Crystal  Space group  Case  Method  Remark  Result
Zr₂SnSiTe₂  P-4m2  -  SCAN  -  calculated HOMO-LUMO gap 0.000 eV
ScSeS  C2/m  neutral Sc monovacancy (V(Sc)), calculated in a cell of 36 atoms  hybrid DFT (HSE06)  doubtful: a missing or small moment may come from starting with too little spin, or none  calculated HOMO-LUMO gap 0.000 eV
Ga6P3AsSb2  P3m1  -  DFT-PBEsol  -  calculated HOMO-LUMO gap 0.000 eV
Al₃AsSb₂  I-4m2  neutral Sb monovacancy (V(Sb)), calculated in a cell of 54 atoms  r2SCAN+D3(BJ)  -  calculated HOMO-LUMO gap 0.000 eV
Cu2CdSnTe4  I-42m  Bi substituting for Cd, 1 in 4  DFT-PBEsol  -  calculated HOMO-LUMO gap 0.000 eV
La5Rh2Bi  Fmmm  neutral Rh-on-Bi antisite, 32-atom cell  r2SCAN+D3(BJ)-ATM  -  calculated HOMO-LUMO gap 0.000 eV
Cu₂CdGeS₂Te₂  C2  substitutional I impurity at the Te site (I(Te)), 1 out of 8  DFT (r2SCAN)  -  calculated HOMO-LUMO gap 0.000 eV; calculated largest spacing between adjacent energy levels near the Fermi level 0.201 eV
RuSn  Pm-3m  neutral Sn monovacancy (V(Sn)), calculated in a cell of 32 atoms  hybrid DFT (HSE06)  -  calculated HOMO-LUMO gap 0.000 eV